r²SCAN predicts that Au2La2Ca3 [C2/m, #12] has a resistivity × MFP, worst axis of 56.7 ×10⁻¹⁶ Ω m².

r²SCAN predicts that RhLa3 [Pnma, #62] has a resistivity × MFP, worst axis of 31.3 ×10⁻¹⁶ Ω m² and a transport spin polarisation of 10 %.